Formula & Space group & Case & Theory & Result \\
\hline
MgZn2O5C & Cm & spin polarization neglected & r2SCAN+rVV10 & ρ 4.38 g cm⁻³; cohesive energy per atom 4.87 eV per atom \\
triphosphorus pentanitride (P3N5) & P21/c & - & r2SCAN & shear modulus μ 95 GPa; Young's modulus E 218 GPa \\
CrAu2PtO6 & Pc & - & r2SCAN+U & formation energy from the elements -0.90 eV per atom \\
GaBi & Pnnm & - & r2SCAN+rVV10 & formation energy from the elements 0.07 eV per atom \\
SnHgMn2 & C2/m & (22-1) slab & r2SCAN+rVV10 & electron work function 4.23 eV \\
VCu4O4 & C2/m & - & r2SCAN+U & formation energy from the elements -1.14 eV per atom \\
bismuth nickelate (BiNiO3) & R3 & - & r2SCAN+U & net magnetization 0.00 μB/atom \\
VTi2Li2N5 & Cc & - & r2SCAN & net magnetization 0.00 μB/atom \\
BiPbRb & Pnma & - & HSE06 & computed minimum direct band gap 1.33 eV; computed fundamental gap including spin–orbit effects 1.07 eV \\
Li2Ni2S3O12 & C2/c & - & r2SCAN+U & ρ 3.07 g cm⁻³; decomposition energy ΔE_d (compound minus competing phases) 46 meV atom⁻¹ \\
Co3Si & P63/mmc & (30-31) surface & r2SCAN & electron work function 4.62 eV \\
SrNiC & P42/mmc & - & r2SCAN & formation energy from the elements 0.07 eV per atom \\
MoVN2 & P63/mmc & - & r2SCAN & mean atomic volume 9.6 A^3/atom \\
MnSnS2 & Pm & - & r2SCAN+rVV10 & mean atomic volume 23.5 A^3/atom \\
In3N & Cmc21 & - & r2SCAN & formation energy from the elements 0.16 eV per atom \\
BiNbO5 & P21/c & - & r2SCAN+rVV10 & ρ 7.21 g cm⁻³; decomposition energy ΔE_d (compound minus competing phases) 160 meV atom⁻¹; cohesive energy per atom 5.23 eV per atom \\